{"formula": "Ga2TeSSe", "sg": "Cc", "xc": "B3LYP", "remark": "doubtful: it includes the strain energy of another functional's geometry", "formation energy referenced to the Cc phases of Ga2S2Se and Ga2Te2Se [meV atom⁻¹]": 30.06}